Calculated properties

Crystal; Symmetry; Case; Theory; Remark; Result; expt.
CrTiZr2Hf4N4; Imm2, orthorhombic; -; PBEsol+SOC; -; "electronic DOS in a window of about ±0.4 eV centered on the Fermi energy 0.599 states/eV per atom; maximum site-projected spin moment 1.390 μB; largest magnitude of the atomic orbital moment μL 0.020 μB"; -
Ag4RuCuSc4; Cmmm, orthorhombic; -; GGA-PBEsol; -; "electronic DOS in a window of about ±0.4 eV centered on the Fermi energy 0.559 states/eV per atom; Hill shear modulus 38.53 GPa; aggregate Young's modulus Y (VRH) 103.8 GPa; maximum phonon frequency at Γ (simulation cell) 260.3 cm^-1; polycrystalline Poisson's ratio ν (Hill average) 0.347; vL (polycrystal) 4.702 km/s"; -
In4P3N; P-43m, cubic; -; DFT-LDA; -; electronic DOS in a window of about ±0.4 eV centered on the Fermi energy 0.143 states/eV per atom; -
CdSe; Fm-3m, cubic; -; rMS-RPBEl; -; electronic DOS in a window of about ±0.4 eV centered on the Fermi energy 0.362 states/eV per atom; -
MnNi3; R-3m; -; SOGGA11; -; "electronic DOS in a window of about ±0.4 eV centered on the Fermi energy 1.377 states/eV per atom; spin polarization P close to the Fermi level 4.70 %; maximum site-projected spin moment 3.258 μB"; MnNi3 (Cu3Au type, ordered, Pm-3m): ordered moment = 3.18 μB (for Mn, 298 K, neutron diffraction)
V3Si2Ge4; C2, monoclinic; -; DFT-LDA; -; electronic DOS in a window of about ±0.4 eV centered on the Fermi energy 0.506 states/eV per atom; -
La5Au; P4/mmm; -; HSE06 hybrid DFT; -; electronic DOS in a window of about ±0.4 eV centered on the Fermi energy 1.242 states/eV per atom; -
BiGa4Sb3; P-43m, cubic; -; r2SCAN meta-GGA; -; "electronic DOS in a window of about ±0.4 eV centered on the Fermi energy 0.037 states/eV per atom; Hill shear modulus 31.81 GPa; aggregate Young's modulus Y (VRH) 78.91 GPa; maximum phonon frequency at Γ (simulation cell) 216.2 cm^-1; ΔE_mix vs. F-43m GaSb and F-43m GaBi 5.401 meV/atom; polycrystalline Poisson's ratio ν (Hill average) 0.240"; -
HgZnZr2Sc8; I4/mmm, tetragonal; ε_[110] = -1%, uniaxial; HSE12s; -; "electronic DOS in a window of about ±0.4 eV centered on the Fermi energy 1.026 states/eV per atom; total energy per atom referenced to zero strain 0.723 meV/atom; applied uniaxial stress (σ > 0 for tension) -0.822 GPa"; -
Ga3Rh3W2VTi3; Imm2, orthorhombic; -; r2SCAN meta-GGA; not the ground state; "electronic DOS in a window of about ±0.4 eV centered on the Fermi energy 0.610 states/eV per atom; spin polarization P close to the Fermi level -56.20 %; maximum phonon frequency at Γ (simulation cell) 273.5 cm^-1; maximum site-projected spin moment 2.605 μB; ΔE_mix vs. F-43m TiVRhGa and F-43m TiWRhGa -12.36 meV/atom"; -
ZnCu2GeSe2STe; P1, triclinic; -; GGA-PBEsol; -; "electronic DOS in a window of about ±0.4 eV centered on the Fermi energy 0.129 states/eV per atom; maximum phonon frequency at Γ (simulation cell) 314.3 cm^-1; ΔE_mix vs. Cm Cu2ZnGeS3Te and Cm Cu2ZnGeSe3Te 3.221 meV/atom"; -
rutile-type WO2; -; -; r2SCAN meta-GGA; -; "electronic DOS in a window of about ±0.4 eV centered on the Fermi energy 0.270 states/eV per atom; maximum phonon frequency at Γ (simulation cell) 727.0 cm^-1"; -
Cu3Pt; Pm-3m, cubic; -; GGA-PBEsol; -; electronic DOS in a window of about ±0.4 eV centered on the Fermi energy 0.486 states/eV per atom; -
Sr7CaP4; R3m; -; HISS; -; electronic DOS in a window of about ±0.4 eV centered on the Fermi energy 0.383 states/eV per atom; -
V10InGa; C2/m; +1% biaxial strain in the (100) plane; HSE06 hybrid DFT; -; "electronic DOS in a window of about ±0.4 eV centered on the Fermi energy 0.562 states/eV per atom; total energy per atom referenced to zero strain 2.967 meV/atom; avg. in-plane stress (+ = tension) 3.334 GPa"; -
Ag2PdLiZr8; I4/mmm, tetragonal; shear strain of +3% between the [100] and [001] directions; DFT-LDA; -; electronic DOS in a window of about ±0.4 eV centered on the Fermi energy 0.790 states/eV per atom; -
ZnAg2Au; C2/m, monoclinic; -; r2SCAN+SOC; -; electronic DOS in a window of about ±0.4 eV centered on the Fermi energy 0.278 states/eV per atom; -
Al4Fe3MnY2C2; Fmmm, orthorhombic; -; r2SCAN meta-GGA; -; electronic DOS in a window of about ±0.4 eV centered on the Fermi energy 0.553 states/eV per atom; -
PdHf; P21/m, monoclinic; -; r2SCAN meta-GGA; -; electronic DOS in a window of about ±0.4 eV centered on the Fermi energy 0.600 states/eV per atom; -
HgZnPd2Pt8; I4/mmm, tetragonal; with the lattice vectors of Pt8Ni2ZnHg; GGA-PBEsol; -; electronic DOS in a window of about ±0.4 eV centered on the Fermi energy 1.075 states/eV per atom; -
Pt3RhCu2Al6; I4mm; -1% biaxial strain in the (001) plane; r2SCAN+D3(BJ); -; "electronic DOS in a window of about ±0.4 eV centered on the Fermi energy 0.325 states/eV per atom; total energy per atom referenced to zero strain 1.566 meV/atom; avg. in-plane stress (+ = tension) -1.803 GPa"; -
Zn6Pt4ScY; Immm, orthorhombic; -; HSE06 hybrid DFT; -; electronic DOS in a window of about ±0.4 eV centered on the Fermi energy 0.409 states/eV per atom; -
In3Sc6CdMg2; C2/m, monoclinic; -; HISS; -; electronic DOS in a window of about ±0.4 eV centered on the Fermi energy 0.480 states/eV per atom; -
In2CuTi2Zr; I4/mmm, tetragonal; -; r2SCAN+D3(BJ)-ATM; -; electronic DOS in a window of about ±0.4 eV centered on the Fermi energy 0.872 states/eV per atom; -